Crystal  Symmetry  Case  Theory  Remark  ρ(300 K) [micro-ohm cm]
rhombohedral Zr$_{3}$O  No. 167  fixed Zr$_{3}$N cell  PBEsol  doubtful  58.9
tetragonal PdMoV$_{2}$  No. 129  fixed V$_{2}$MoAu cell  PBEsol  -  25.8
La2PtAuZn4  Amm2  -  r2SCAN  -  48.0
trigonal InAg$_{4}$Au  No. 156  -  PBEsol  -  5.3
tetragonal CuAgZr$_{2}$  No. 99  fixed Ti$_{2}$AgCu cell  r2SCAN  -  12.3
trigonal V$_{4}$Ta$_{2}$C$_{3}$  No. 156  -  PBEsol  doubtful  35.5
hexagonal Zn$_{4}$HfMg  No. 191  -  r2SCAN  -  11.0
CaCu2AlS4  I-42m  -  PBEsol  doubtful  142.3
tetragonal TiTaSi  No. 139  -  r2SCAN  -  20.6
SrMgAg  P4/nmm  -  r2SCAN  -  13.9
CaAg5  F-43m  -  r2SCAN  -  12.6
tetragonal CuRh$_{2}$Si  No. 123  -  r2SCAN  -  7.7
hexagonal SnV$_{3}$C$_{2}$  No. 194  fixed V$_{3}$AlC$_{2}$ cell  r2SCAN  -  34.1
monoclinic VWZrN$_{2}$  No. 9  -  PBEsol  -  49.9
monoclinic ordered TiSi$_{0.5}$Ge$_{1.5}$  No. 5  -  r2SCAN  -  13.7
rhombohedral ordered In$_{0.5}$Ga$_{0.5}$Te  No. 166  -  PBEsol  -  18.5
orthorhombic In$_{3}$AgNi$_{2}$  No. 65  -  r2SCAN  -  11.5
SrAl2H2  P-3m1  on the lattice of SrGa2H2  r2SCAN  doubtful  25.5
tetragonal Rh$_{3}$Si  No. 140  -  PBEsol  -  50.9
orthorhombic CuIrLa  No. 74  -  r2SCAN  -  46.7
tetragonal GaPdPt$_{2}$  No. 123  -  r2SCAN  -  5.1
rhombohedral YSr$_{2}$  No. 166  -  PBEsol  doubtful  140.7
hexagonal GaAgHf$_{4}$N$_{2}$  No. 187  -  PBEsol  -  33.2
trigonal Zr$_{3}$HfCN$_{3}$  No. 156  -  r2SCAN  -  26.2